Calculated properties

formula  space group  system  method  remark  Arrhenius activation energy at 300 °C of the net-transport (not tracer) diffusivity of Si (along c) [eV]  log10 of the net-transport (not tracer) diffusivity of Si in cm²/s at 100 °C (along c)  log10 of the net-transport (not tracer) diffusivity of Si in cm²/s at 300 °C (along c)  log10 of the net-transport (not tracer) diffusivity of Si in cm²/s at 400 °C (along c)
pentatitanium trisilicide  P6$_3$/mcm  Ti-rich by 0.2 at.%  PBEsol + transition-state theory with r²SCAN vibrations  the same calculation in r2SCAN missed its lab check on diffusion in compounds; a lower path may exist  3.26  -47.2  -32.0  -27.7